Simulation summary

Within DFT-PBE, the (110) tetragonal V2CN surface (space group P4/mmm) (slab thickness = 6.2 Å) is found to have a specific surface energy of 1.2 J/m2.
The (10-10) surface of Zr2NbN3 (space group P-3m1) (8.3 Å film) was studied in PET-OMat-S (machine-learned potential), where its specific surface energy equals 2.2 J/m2.
Within PET-OMat-S (machine-learned potential), the (11-20) surface of InGaAlP3 (space group P3m1) (5.9 Å film) is found to have a specific surface energy of 0.7 J/m2.
Within DFT-PBE, the (001) rocksalt thallium iodide surface (slab thickness = 10.7 Å) is found to have a specific surface energy of 0.1 J/m2.
the (110) orthorhombic ordered Ge0.5Si0.5O2 surface (space group C222_1) (slab thickness = 5.0 Å) was studied in DFT-PBEsol, where its specific surface energy equals 0.6 J/m2.
Within WC, the (110) zincblende gallium bismuthide surface (slab thickness = 11.4 Å) is found to have a specific surface energy of 0.4 J/m2.
Within DFT (LDA), the (100) facet of tetragonal Co2NiSi6 (cobalt nickel silicide) (space group I4/mmm) (slab thickness = 7.5 Å) (remark: doubtful: it includes the strain energy of another functional's geometry) is found to have a specific surface energy of 2.0 J/m2.
the (001) cubic cadmium oxide surface (space group Fm-3m) (slab thickness = 12.0 Å) was studied in SevenNet-0 (machine-learned potential), where its specific surface energy equals 0.5 J/m2. Experimentally, CdO (Fm-3m) has a mean surface energy of 0.5 J/m² (rough surface enthalpy from heat of dissolution of powder, heat of solution calorimetry).
Within DFT-PBE, the (010) orthorhombic Ca-Ag compound CaAg surface (space group Cmcm) (slab thickness = 11.4 Å) (remark: doubtful) is found to have a specific surface energy of 0.5 J/m2.
Within SCAN, the (001) surface of rock-salt NaCl (space group Fm-3m) (8.4 Å film) (remark: doubtful: it includes the strain energy of another functional's geometry) is found to have a specific surface energy of 0.2 J/m2. In experiments on it, the surface energy is 0.3 J/m² ((001) face, extrapolated to 0 K, cleavage or contact angle).
the (11-20) trigonal Al3As2Sb surface (space group P3m1) (slab thickness = 10.3 Å) was studied in DFT-r2SCAN, where its specific surface energy equals 0.7 J/m2.
Within r2SCAN+D3(BJ)-ATM, the (110) surface of CuZr2 (space group C2/m) (9.0 Å film) (remark: doubtful: it includes the strain energy of another functional's geometry) is found to have a specific surface energy of 2.1 J/m2.
Within PET-OMAD-S (machine-learned potential), the (010) orthorhombic Na-Cd compound NaCd surface (space group Pmmn) (slab thickness = 13.1 Å) is found to have a specific surface energy of 0.3 J/m2.
The (11-20) facet of rhombohedral HgInAlO4 (mercury indium aluminum oxide) (space group R3m) (slab thickness = 8.4 Å) was studied in DFT-PBE, where its specific surface energy equals 0.6 J/m2.
Within DFT (LDA), the (11-20) facet of rhombohedral GaAlO3 (gallium aluminum oxide) (space group R3c) (slab thickness = 7.3 Å) is found to have a specific surface energy of 2.0 J/m2.
the (10-11) hcp copper surface (slab thickness = 9.8 Å) was studied in DFT-PBE, where its specific surface energy equals 1.4 J/m2. As measured, Cu (Fm-3m) has a mean surface energy of 1.78 J/m².
Within DFT-PBEsol, the (11-20) surface of GeSi3C3Sn (space group R3m) (6.7 Å film) is found to have a specific surface energy of 1.2 J/m2.
the (11-20) trigonal InGaNAs surface (space group P3m1) (slab thickness = 5.6 Å) was studied in DFT-PBE, where its specific surface energy equals 0.1 J/m2.
Within DFT-PBEsol, the (001) surface of MoCo2B4 (space group Immm) (6.2 Å film) is found to have a specific surface energy of 2.7 J/m2.
Within rev-vdW-DF2, the (100) orthorhombic W-Pt-Pd compound WPtPd surface (space group Imm2) (slab thickness = 4.1 Å) (remark: doubtful: it includes the strain energy of another functional's geometry) is found to have a specific surface energy of 2.7 J/m2.
the (010) orthorhombic ordered Hf0.5Ti0.5Si2 surface (space group Amm2) (slab thickness = 7.2 Å) was studied in DFT-PBE, where its specific surface energy equals 1.9 J/m2.
The (110) facet of orthorhombic TiSnS4 (titanium tin sulfide) (space group Imma) (slab thickness = 10.2 Å) was studied in PET-OMat-S (machine-learned potential), where its specific surface energy equals 0.3 J/m2.
Within DFT-PBE, the (010) monoclinic PtNiGeSi surface (space group P2_1/m) (slab thickness = 3.5 Å) (remark: doubtful: it includes the strain energy of another functional's geometry) is found to have a specific surface energy of 1.2 J/m2.
The (010) facet of monoclinic HfCoNiSi2 (hafnium cobalt nickel silicide) (space group C2/m) (slab thickness = 7.4 Å) was studied in WC (remark: doubtful: it includes the strain energy of another functional's geometry), where its specific surface energy equals 2.8 J/m2.